DFT results

| Formula | Space group | Case | Method | Remark | Result |
|---|---|---|---|---|---|
| K3WS4 | I-43m | - | hybrid DFT (HSE06) | - | calculated band-gap energy 0.00 eV |
| Pb2SiGe3 | Cm | on the lattice of Sn2SiGe3 | PET-MAD-S 1.6 (machine-learned potential) | - | lowest zone-center optical phonon frequency (negative if imaginary) 35.98 cm⁻¹ |
| K3Bi3Te2SSe3 | Cm | - | PET-OMat-S (machine-learned potential) | - | average volume per atom 33.0 A^3/atom |
| Cs2SrCaBr6 | Fm-3m | - | HSE06+BSE | - | real part of the complex refractive index at 589 nm with excitonic effects 1.885 |
| YSi | Cmcm | on the lattice of LuSi | DFT (PBEsol) | - | lowest zone-center optical phonon frequency (negative if imaginary) 168.8 cm⁻¹ |
| Cu2Pb3Se2Te3 | R3m | - | r²SCAN+rVV10 | - | formation energy from the elements -0.26 eV/atom |
| Ba2SrTl3S3Cl3 | Cm | - | hybrid DFT (HSE06) | - | calculated band-gap energy 3.43 eV |
| FePt2Pd | P4/mmm | - | hybrid DFT (HSE06) | not the ground state | formation energy from the elements -0.39 eV/atom |
| WCu4 | R-3m | - | EAM (force field) | - | average volume per atom 13.6 A^3/atom |
| Rb2Cs2Zn4As3P | Cm | - | PET-MAD-S 1.6 (machine-learned potential) | - | vt (polycrystal) 2.312 km s⁻¹; Debye temperature ΘD from the average sound velocity 248.1 K |
| TiRuSi | P-62m | on the lattice of TiCoSi | DFT (LDA) | - | DOS within ~0.2 eV of EF 0.540 states/eV per atom |
| Ba3SrMg2As4 | Cm | - | DFT (PBEsol) | - | average electron effective mass 0.35 m0 |
| Ti2Sn | P63/mmc | - | DFT (r2SCAN) | without LO-TO splitting | highest Γ-point phonon frequency 285 cm⁻¹ |
| MoAg2Cu | I4/mmm | - | MACE-MPA-0 (machine-learned potential) | - | formation energy from the elements 0.63 eV/atom |
| TiWSSe3 | P3m1 | - | GFN1-xTB (tight binding) | doubtful: it relaxed to a cell whose proportions differ from the given one's by over 8%; without LO-TO splitting | highest Γ-point phonon frequency 336 cm⁻¹ |
| InGa3Sb3As | P3m1 | - | PET-OMat-S (machine-learned potential) | - | average volume per atom 30.1 A^3/atom |